Calculated properties

Compound  Space group  System  Functional  Result
Ba$_3$Pb$_5$  Cmcm, No. 63  -  optB86b-vdW  electronic DOS in a window of about ±0.4 eV centered on the Fermi energy 0.508 states/eV per atom
α-Sr$_2$VO$_4$  -  substitutional Lu impurity at the Sr site (Lu$_\text{Sr}$), 1 in 10  HSE  electronic DOS in a window of about ±0.4 eV centered on the Fermi energy 0.013 states/eV per atom; net spin magnetic moment per cell 6 μ_B; maximum site-projected spin moment 1.442 μ_B
Ti$_7$C$_3$N$_4$  R$\bar{3}$m, No. 166  substitutional B impurity at the N site (B$_\text{N}$) (site 2 of 2), 25% B  GGA-PBEsol  electronic DOS in a window of about ±0.4 eV centered on the Fermi energy 0.339 states/eV per atom
NbRh  P4/mmm  -  r2SCAN+rVV10  electronic DOS in a window of about ±0.4 eV centered on the Fermi energy 0.805 states/eV per atom
PtPdSi  P4/nmm, No. 129  substitutional Ga impurity at the Si site (Ga$_\text{Si}$), 1 in 8  HSEsol  electronic DOS in a window of about ±0.4 eV centered on the Fermi energy 0.104 states/eV per atom
CrRu2Be  Fm-3m  -  GGA-PBEsol  electronic DOS in a window of about ±0.4 eV centered on the Fermi energy 0.713 states/eV per atom
CoAl$_7$  P2/m, No. 10  -  DFT-LDA  electronic DOS in a window of about ±0.4 eV centered on the Fermi energy 0.466 states/eV per atom
melanothallite (Cu$_2$OCl$_2$)  -  substitutional S impurity at the Cl site (S$_\text{Cl}$), 12.5% S  r²SCAN  electronic DOS in a window of about ±0.4 eV centered on the Fermi energy 0.583 states/eV per atom